DFT results

formula & system & method & remark & result \\
\hline
the reaction Hf(NH3)Cp2Cl* → Hf(NH3)Cp2* + Cl* on Hf/N-terminated HfN(100) & - & harmonic transition-state theory on optB88-vdW//rev-vdW-DF2 & the same calculation in rev-vdW-DF2 missed its lab check on barriers & log10(k$_f$/s⁻¹) at 200 °C 8.5; log10(k$_f$/s⁻¹) at 300 °C 9.3; log10(k$_f$/s⁻¹) at 400 °C 9.9; log10 of the reverse rate constant in s⁻¹ at 300 °C, per site at unit coverages 0.3 \\
amorphous indium zinc oxide with an atomic In:Zn ratio of 5:1 & In atom (bonded to 6 O; 3.59 Å from the defect) at an O vacancy holding one H (charge -1; as H on metal; the missing O was bonded to 4 In; nearest metals In at 1.7 Å, In at 2.4 Å, In at 2.4 Å, In at 2.8 Å and Zn at 3.4 Å) & DFT (r2SCAN) & such values missed their lab check, which had only other elements; a learned potential made the glass; metals trap two of the electrons, and in HSE06 such forms are almost never as stable as charge +1 & quadrupole coupling constant C_Q of ¹¹⁵In 146 MHz; asymmetry parameter η of the electric field gradient tensor 0.55 \\
wurtzite-type Al$_{0.67}$Sc$_{0.33}$N(0001) capacitor with Ti-terminated TiN(111) electrodes at zero bias & 8 cation planes thick, ordered alloy with zigzag chains of the rarer cation, rock-salt TiN strained to fit the film, abrupt single-domain model, polarized from bottom to top, with one N vacancy in the outermost layer at the top interface, one per 55 Å², neutral cell & r2SCAN+rVV10 & not checked against measurements; the electrode is strained by up to 5.6% & uncorrected energy cost of creating a vacancy, taking N$_2$ at 0 K as the reference state 3.37 eV; electron donation from the defect to the bottom electrode (BE) atoms by Bader partitioning 0.09; Bader electron transfer ΔN (defect → top-electrode atoms) -0.22 \\
cubic gallium(III) arsenide & O$_\text{As}$-V$_\text{Ga}$ complex, net spin 1 μB at charge -1 and 0 μB at charge -2 & r2SCAN + one-dimensional multiphonon theory with HSE06 coupling & from an extrapolated curve; other routes probably dominate; such values missed their lab check badly, and real capture can be far faster & hole capture cross-section σ$_p$ at 300 K via direct multiphonon emission, defect charge q = -2 before capture 6.2e-16 cm² \\